Formula	Space group	System	Method	EA [eV]
(10-10) hexagonal NiSrO3 surface	#186	9.3 Å thick layer	r2SCAN+rVV10	2.84